Computed values

Calculations on Ge5SiC4 (space group R3m) with r2SCAN+rVV10 yield a calculated band gap of 0.00 eV. With DFT-r2SCAN, we obtain for the platinum palladium silicide Pt2Pd3Si4 (space group P3m1) (P = 2.5 GPa) a calculated band gap of 0.00 eV. Calculations on BiCu2SbS2Cl4 (space group Amm2) with DFT (LDA) yield a calculated band gap of 0.48 eV. With DFT-HSE06, we obtain for the gallium selenide GaSe2 (space group P1) (+2.4% strain along the [100] axis, no transverse cell relaxation) a calculated band gap of 1.50 eV. With HSEsol, we obtain for the niobium cobalt selenide NbCoSe2 (space group P-4m2) ((001)-plane biaxial strain: +1.2%) a calculated band gap of 0.00 eV. With HISS+SOC, we obtain for PtIn2GeO6 (space group R3) (+1.2% uniaxial strain along [0001]) (remark: doubtful: the cell isn't fully relaxed) a calculated band gap of 1.25 eV. With DFT-PBEsol, we obtain for Ti2FeN (space group P63/mmc) a calculated band gap of 0.00 eV. Calculations on YGaI (space group P-3m1) with HSE06+D3(BJ) yield a calculated band gap of 0.00 eV.